With MPB, on r2SCAN with the gap of HSE06, we obtain for CuSbS2 (Pnma) (remark: the shortest wavelength that was tried) a shortest wavelength at which a waveguide's dispersion is anomalous of 801 nm.
Calculations on ZnGa4Sb4Te (R3m) (temperature: 300) with Boltzmann equation in PET-MAD, on a structure that the potential relaxed and DFT didn't yield a mean lattice thermal conductivity at 300 K by the Boltzmann equation in a learned potential of 21.17 W/(m K), a lattice thermal conductivity in its best direction at 300 K by the Boltzmann equation in a learned potential of 21.98 W/(m K), a lattice thermal conductivity in its worst direction at 300 K by the Boltzmann equation in a learned potential of 19.55 W/(m K), a ratio of the best direction's lattice thermal conductivity to the worst's at 300 K by the Boltzmann equation in a learned potential of 1.12, a mean lattice thermal conductivity with one isotope of each element at 300 K by the Boltzmann equation in a learned potential of 21.59 W/(m K) and a mean width of the phonons, as a share of their frequency, at 300 K by the Boltzmann equation in a learned potential of 0.63 %.